DFT results

| Compound | Case | Method | Remark | Result |
|---|---|---|---|---|
| atomic Cl adsorbed on bare TiN(111), ending in Ti | coverage 1.08 per nm² | r2SCAN+rVV10 | the slab's magnetism is unchecked; the slab's magnetism is probably much exaggerated | shortest bond from adsorbate Cl to surface Ti 2.50 Å |
| adsorbed SiCl4 on the clean (001) surface of C54-TiSi2 | molecular adsorbate, areal density 0.64 nm⁻² | r2SCAN+rVV10 | the thin slab distorts; the surface is metastable, as it has a lower form; at best metastable, as a reacted form is lower in r2SCAN+rVV10 | shortest bond from adsorbate Cl to surface Ti 2.81 Å; largest change in Si–Cl bond distance upon adsorption 0.036 Å |